ordered In0.25Al0.75P (space group No. 215), point defect Ge_P, an ordered alloy | r2SCAN (remark: this charge state isn't settled) | distance from the Ge atom to its nearest neighbour, Al (charge +1) 2.46 Å | displacement of the Ge atom from the lattice site (charge +1) 0.23 Å